Calculated properties

Calculations on orthorhombic ZnSnN2 (Pna21) with HSEsol yield an average volume per atom of 13.1 Å^3/atom.

Calculations on ScRu2B3 (Cmcm, #63) with r²SCAN (remark: the magnetic order is undecided) yield a net spin moment of 0.01 Bohr magnetons per atom.

Calculations on Li3Cd2In3 (R3m, #160) with r²SCAN yield an enthalpy of formation of -0.24 eV/atom.

Calculations on Sb2Si3O9 (P63/m) with HSE06+D3 yield a theoretical bandgap energy of 5.53 eV.

Calculations on a (1 0 0)-oriented RaAg2GeS4 surface (I-42m, #121) with r2SCAN+rVV10 (remark: perhaps lowered by a distortion) yield a γ_surf of 0.47 J/m^2.

With r²SCAN, we obtain for K2GeAs2 (Ibam, #72) a net spin moment of 0.00 Bohr magnetons per atom.

Calculations on the (101) surface of ScMo2O6 (P42/mnm) with r²SCAN yield a γ_surf of 1.17 J/m^2.

Calculations on NbNiSi (Pnma, #62) with r²SCAN yield an average volume per atom of 13.4 Å^3/atom.

Calculations on stranskiite (CuZn2(AsO4)2) with r2SCAN+U yield an enthalpy of formation of -1.49 eV/atom.

Calculations on Magnéli phase V8O15 with r²SCAN yield a largest local moment of 1.14 Bohr magnetons, a μ0M of 0.51 T, an absolute spin polarisation at the Fermi level of 100 % and a magnetic energy difference ΔE = E_other − EFM (lowest-energy other order) of 14 meV per magnetic atom.

Calculations on KCu2VSe4 (Ama2) with DD-RSH-CAM with spin-orbit coupling yield a theoretical bandgap energy of 2.16 eV.

Calculations on Sb3AsS6 (Pmn2_1, #31) with at 0 K, r2SCAN+rVV10 yield a largest clamped electro-optic coefficient of 33.43 pm/V, a highest clamped EO figure of merit n³r of 1594.4 pm/V and a clamped (n³r/ε)_max with ε along the field of 19.83 pm/V.